Calculations on the recoil ejection of Si from the surface of Cl-terminated Si(100)-(2×1) (one Cl per dimer atom) (kick along the outward normal to the Si atom, which has 4 Si-Si bonds to the surface and lies 3.15 Å below the highest atom, 1.18 nm² cell at 0 K, one trajectory after a recoil of 13.44 eV) with r2SCAN molecular dynamics yield a restoring force on Si at 5.71 fs of 5.17 eV/Å, a restoring force on Si at 12.03 fs of 4.75 eV/Å, a restoring force on Si at 17.96 fs of 3.25 eV/Å, a restoring force on Si at 25.81 fs of 3.85 eV/Å, a restoring force on Si at 34.89 fs of 3.24 eV/Å and a restoring force on Si at 45.49 fs of 2.10 eV/Å.